First-principles data

tetragonal ScTlF4 [P4/mmm, no. 123], +3% uniaxial strain along [001] / PBE0 / theoretical lowest direct bandgap 6.665 eV
tetragonal ZrHfSr2O6 [P4/mmm, no. 123], at 10 GPa / DFT-PBE / theoretical lowest direct bandgap 3.800 eV
InAuS3 [C2/c], +1.2% biaxial strain in the (100) plane / HSE06@PBE / theoretical lowest direct bandgap 1.395 eV
monoclinic VNbTa2O10 [Pm, no. 6], at 1.5 GPa / GLLB-SC / theoretical lowest direct bandgap 3.039 eV
monoclinic bismuth(I) bromide [C2/m, no. 12], on the lattice of BiI / r2SCAN+D4 / theoretical lowest direct bandgap 0.833 eV
monoclinic SnCdGe2O7 [C2, no. 5] / DFT-r2SCAN / theoretical lowest direct bandgap 2.724 eV
monoclinic SnSiO4 [C2, no. 5], at 12 GPa / RPBE / theoretical lowest direct bandgap 1.981 eV
orthorhombic zinc diselenite [Pbcn, no. 60] / DFT-PBEsol / theoretical lowest direct bandgap 3.058 eV